Simulation summary

With PET-OMAD-S (machine-learned potential), we obtain for Sr6SeTe5 in C2/m a GH of 21.38 GPa, an E_Hill of 53.18 GPa, a Poisson's ratio (Voigt–Reuss–Hill average) of 0.244, a longitudinal sound speed in the polycrystalline material of 3.579 km s⁻¹, a shear sound speed (polycrystalline) of 2.083 km s⁻¹ and a ΘD (elastic) of 210.5 K. With PET-OMat-S (machine-learned potential), we obtain for NbRhNi in P63/mmc a GH of 57.67 GPa, an E_Hill of 159.1 GPa, a single-crystal elastic constant C11 of 317.0 GPa, a single-crystal elastic constant C12 of 234.6 GPa, a single-crystal elastic constant C13 of 118.9 GPa and a single-crystal elastic constant C33 of 397.3 GPa. Calculations on PbGe4SSe4 in R3m, #160 with PET-OMat-S (machine-learned potential) yield a GH of 19.14 GPa, an E_Hill of 48.34 GPa, a single-crystal elastic constant C11 of 77.73 GPa, a single-crystal elastic constant C12 of 22.02 GPa, a single-crystal elastic constant C13 of 24.48 GPa and a single-crystal elastic constant C33 of 33.56 GPa. With SevenNet-0 (machine-learned potential), we obtain for Li3TaS3Te in R3m, #160 a GH of 8.14 GPa, an E_Hill of 20.06 GPa, a single-crystal elastic constant C11 of 21.77 GPa, a single-crystal elastic constant C12 of 5.73 GPa, a single-crystal elastic constant C13 of 9.04 GPa and a single-crystal elastic constant C33 of 21.66 GPa. With PET-MAD-S 1.6 (machine-learned potential), we obtain for Cs3F2Cl in P-3m1, #164 a GH of 9.44 GPa, an E_Hill of 24.55 GPa, a single-crystal elastic constant C11 of 30.95 GPa, a single-crystal elastic constant C12 of 12.94 GPa, a single-crystal elastic constant C13 of 16.99 GPa and a single-crystal elastic constant C33 of 29.26 GPa. Calculations on Hg2Ge2P3As in C2 with PET-MAD-S 1.6 (machine-learned potential) yield a GH of 34.02 GPa, an E_Hill of 87.71 GPa, a Poisson's ratio (Voigt–Reuss–Hill average) of 0.289, a longitudinal sound speed in the polycrystalline material of 4.228 km s⁻¹, a shear sound speed (polycrystalline) of 2.302 km s⁻¹ and a ΘD (elastic) of 268.5 K. Calculations on ZnCd3P8 in P1, #1 with SevenNet-0 (machine-learned potential) yield a GH of 12.51 GPa, an E_Hill of 34.37 GPa, a maximum zone-centre vibrational frequency of the computational cell of 369.7 cm-1, an excess enthalpy over a mechanical mixture of Pna21 CdP2 and Pna21 ZnP2 of 4.248 meV atom⁻¹, a Poisson's ratio (Voigt–Reuss–Hill average) of 0.374 and a longitudinal sound speed in the polycrystalline material of 3.985 km s⁻¹. With PET-OMAD-S (machine-learned potential), we obtain for HfZr2Pt3Sn3 in Amm2, #38 a GH of 57.53 GPa, an E_Hill of 153.0 GPa, a Poisson's ratio (Voigt–Reuss–Hill average) of 0.330, a longitudinal sound speed in the polycrystalline material of 4.271 km s⁻¹, a shear sound speed (polycrystalline) of 2.151 km s⁻¹ and a ΘD (elastic) of 267.6 K. With PET-MAD-S 1.6 (machine-learned potential), we obtain for RbSnS2F in P21/m a GH of 14.99 GPa, an E_Hill of 37.57 GPa, a Poisson's ratio (Voigt–Reuss–Hill average) of 0.253, a longitudinal sound speed in the polycrystalline material of 3.395 km s⁻¹, a shear sound speed (polycrystalline) of 1.952 km s⁻¹ and a ΘD (elastic) of 223.0 K. With PET-MAD-S 1.6+D3(BJ) (machine-learned potential), we obtain for Be2Zn3CdSe2S2Te2 in P1, #1 a GH of 32.12 GPa, an E_Hill of 82.39 GPa, a maximum zone-centre vibrational frequency of the computational cell of 507.8 cm-1, an excess enthalpy over a mechanical mixture of P1 Be2Zn3CdSe4Te2 and P1 Be2Zn3CdS4Te2 of 12.64 meV atom⁻¹, a Poisson's ratio (Voigt–Reuss–Hill average) of 0.282 and a longitudinal sound speed in the polycrystalline material of 4.561 km s⁻¹. Calculations on PdAlTe4 in C2/m, #12 with PET-OMAD-S (machine-learned potential) yield a GH of 20.87 GPa, an E_Hill of 55.72 GPa, a Poisson's ratio (Voigt–Reuss–Hill average) of 0.335, a longitudinal sound speed in the polycrystalline material of 3.443 km s⁻¹, a shear sound speed (polycrystalline) of 1.716 km s⁻¹ and a ΘD (elastic) of 195.7 K. Calculations on Hf3CO2 in Immm with MACE-MPA-0 (machine-learned potential) (remark: doubtful: the cell is unstable against strain in DFT) yield a GH of 55.89 GPa, an E_Hill of 153.5 GPa, a Poisson's ratio (Voigt–Reuss–Hill average) of 0.373, a longitudinal sound speed in the polycrystalline material of 4.605 km s⁻¹, a shear sound speed (polycrystalline) of 2.071 km s⁻¹ and a ΘD (elastic) of 301.2 K.